DFT results

Calculations on the reaction MoH2Cp2(g) + 4 CH3OH(g) → Mo(s) + 5 C2H4(g) + 4 HCHO(g) with r²SCAN+rVV10//rev-vdW-DF2 (remark: this method missed its lab check, putting depositions too far uphill) yield a ΔE_rxn (electronic) of 5.23 eV, a thermodynamic driving force as ΔG of reaction at 200 °C, each gas at 1 bar of 1.60 eV, a thermodynamic driving force as ΔG of reaction at 300 °C, each gas at 1 bar of 0.93 eV and a thermodynamic driving force as ΔG of reaction at 400 °C, each gas at 1 bar of 0.28 eV.

With RPBE//rev-vdW-DF2, we obtain for the reaction Ru(MeCp)2(g) + 12 O2(g) → Ru(s) + 12 CO2(g) + 7 H2(g) (remark: this method missed its lab check, putting depositions too far uphill) a ΔE_rxn (electronic) of -46.75 eV, a thermodynamic driving force as ΔG of reaction at 200 °C, each gas at 1 bar of -50.79 eV, a thermodynamic driving force as ΔG of reaction at 300 °C, each gas at 1 bar of -51.45 eV and a thermodynamic driving force as ΔG of reaction at 400 °C, each gas at 1 bar of -52.13 eV.

With rev-vdW-DF2, we obtain for the reaction 1/2 [RhCl(CO)2]2(g) + 1/2 chd(g) → Rh(s) + 1/2 C6H6(g) + 2 CO(g) + HCl(g) (chd: 1,3-cyclohexadiene) (remark: this method missed its lab check, putting depositions too far uphill) a ΔE_rxn (electronic) of 1.50 eV, a thermodynamic driving force as ΔG of reaction at 200 °C, each gas at 1 bar of -0.33 eV, a thermodynamic driving force as ΔG of reaction at 300 °C, each gas at 1 bar of -0.67 eV and a thermodynamic driving force as ΔG of reaction at 400 °C, each gas at 1 bar of -1.01 eV.